Calculated properties

| formula | symmetry | case | method | remark | result |
|---|---|---|---|---|---|
| tetragonal Pt4Cu3 | I4/mmm, no. 139 | lattice parameters set to Au4Cu3 values | PET-MAD-S 1.6 (machine-learned potential) | doubtful: it relaxed to a cell whose proportions differ from the given one's by over 8% | compression modulus 120 GPa |
| hexagonal CuCoS2 | P63/mmc, no. 194 | - | HSE06 hybrid DFT | - | computed smallest valence-to-conduction band gap at the same k-point 2.266 eV |
| CdHgSeTe | P3m1 | - | Stillinger-Weber (force field) | - | minimum optical phonon frequency ω_min at the Γ point (imaginary modes negative) 23.16 cm⁻¹ |
| Ta2S5 | C2/c | - | evGW0@r²SCAN | - | computed energy gap 1.22 eV |
| tetragonal LuGa2Al2 | I4/mmm, no. 139 | - | SevenNet-l3i5 (machine-learned potential) | - | elastic stiffness coefficient c11 84.14 GPa; elastic stiffness coefficient c12 68.59 GPa; elastic stiffness coefficient c13 56.43 GPa; elastic stiffness coefficient c33 94.09 GPa; elastic stiffness coefficient c44 -0.13 GPa |
| rhombohedral ordered Cd0.75Hg0.25S0.25Te0.75 | R3m, no. 160 | lattice parameters set to Pb3HgSTe3 values | r2SCAN meta-GGA | doubtful: a control may not isolate what it is meant to, or may not be quite as described | density of states within about 0.2 eV of the Fermi energy 0.258 states/eV per atom |
| monoclinic Ca3Mn2N4 | C2/m, no. 12 | ferromagnetic order | WC | - | total magnetic moment per atom 0.13 Bohr magnetons per atom |
| rhombohedral In8NAs4Sb3 | R3m, no. 160 | - | r2SCAN meta-GGA | - | density of states within about 0.4 eV of the Fermi energy 0.084 states/eV per atom |